Computed values

r2SCAN+rVV10 shifted to the HSE06 gap gives C15H14BrMnN2O3S [P-1] a zero-frequency electronic refractive index of 1.86, a high-frequency dielectric constant of 3.45, an index of refraction n for 589 nm light of 1.92, a Δn (long-wavelength limit) of 0.109, a birefringence at 589 nm of 0.112 and a reciprocal dispersive power of 20.
r2SCAN+rVV10 shifted to the HSE06 gap predicts that orthorhombic K₄BaP₂S₈ [Ibam] has a zero-frequency electronic refractive index of 2.01, a high-frequency dielectric constant of 4.04, an index of refraction n for 589 nm light of 2.07, a Δn (long-wavelength limit) of 0.040, a birefringence at 589 nm of 0.052 and a reciprocal dispersive power of 22.
r2SCAN gives tetragonal Ca₂TiIr₄Ge₃ [P-4m2] a color coordinate L* of 73, a CIE 1976 a* coordinate of 8, a color parameter b* of -1 and a CIELAB chroma of 8.
r2SCAN gives orthorhombic Sc₆CuAg₅ [Immm] a N_3d(EF) of Sc in states/(eV·Sc atom) of 0.88, a N_3d(EF) of Cu in states/(eV·Cu atom) of 0.11 and a N_4d(EF) of Ag in states/(eV·Ag atom) of 0.064.
r2SCAN+U gives RbNaPuCl6 [P-31c] a band center ε_3p − E_VBM of occupied Cl states of -1.24 eV.
r2SCAN gives tetragonal ordered SrPt₂In₁.₅Ga₀.₅ [P-4m2] an imaginary dielectric function ε2 (interband only) at 3 eV of 7.3 and an imaginary dielectric function ε2 (interband only) at 5 eV of 4.9.
r2SCAN predicts that orthorhombic LuPtGe [Pnma] has a color coordinate L* of 72, a CIE 1976 a* coordinate of -2, a color parameter b* of 3 and a CIELAB chroma of 4.
r2SCAN+rVV10 gives orthorhombic C₅H₆AgN₃O₂ [Fdd2] a me* along a of 2.3 m_0 and an electron effective mass me* along the c direction of 4.4 m_0.
r2SCAN gives Sr2Ag3In [Cm] a distance between the nearest silver and indium atoms of 2.83 Å, a shortest Ag–Ag bond length of 2.85 Å and a distance between the nearest strontium and silver atoms of 3.32 Å.
r2SCAN predicts that Ba4SrAu2 [Ima2] has a formation energy of -0.44 eV atom⁻¹.
r2SCAN+rVV10 predicts that tetragonal ordered KMgSb₀.₅As₀.₅ [P4mm] has an electron effective mass for density of states calculations of 0.21 m_0, a NC (300 K) of 2.5e+18 cm^-3, a splitting between the lowest and second-lowest conduction bands of 0.35 eV, an effective mass (holes) of 0.65 m_0, a DOS effective mass m*_DOS (holes) of 3.4 m_0 and a valence-band effective DOS at 300 K of 1.5e+20 cm^-3.
r2SCAN+rVV10 gives monoclinic La₆SbAs₂Te₃ [C2/m] a centroid of the occupied Sb 5p PDOS (EF = 0) of -2.37 eV, an electron occupation of the 4s subshell per arsenic atom of 1.5, a centroid of the occupied As 4s PDOS (EF = 0) of -10.60 eV, an electron occupation of the 4p subshell per arsenic atom of 3.8, a centroid of the occupied As 4p PDOS (EF = 0) of -2.63 eV and an electron occupation of the 5s subshell per tellurium atom of 1.6.